First-principles data

Formula	Symmetry	System	Theory	Remark	Electron affinity [eV]	measured
BaCO3	Pnma	(001) surface, 17.8 Å film	PBE+D3	-	0.44	-
Pb2SSe	-	sheet	HSE06	doubtful	2.69	-
zinc-blende GaSb	F-43m	(110) surface, 17.3 Å film	LDA	-	4.16	electron affinity 4.06 eV (single crystal, (110) face, photoelectric threshold minus gap)
W2Mo2SeS3Te4	-	sheet	r²SCAN	doubtful	4.61	-
fluorite CdF2 (111)	Fm-3m, cubic	12.7 Å slab	HSE06@PBE	-	4.95	CdF2 (fluorite, Fm-3m): electron affinity 4 eV (single crystal, photoemission yield)
BaCuTeF	P4/nmm	(100) surface, 6.5 Å film	LDA	-	2.44	-
MgO	-	(001) slab, thickness ~8 Å, Zn replacing the outermost Mg atoms	LDA+U	-	3.91	-
PbSnI2Br2	-	free-standing 2D crystal	HSEsol	-	4.15	-
δ-GaSe	-	free-standing 2D crystal, 3 layers thick	PBE+D3(BJ)	-	4.05	GaSe (phase not stated): electron affinity 3.35 eV
SnPb2Se2Te (100)	Immm, orthorhombic	4.3 Å slab	r²SCAN	-	3.43	-
Li2PbGeS4 (100)	I-42m, tetragonal	13.0 Å slab	r²SCAN	-	4.18	-
InTe	I4/mcm	(101) surface, 5.4 Å film	PBEsol	-	4.14	-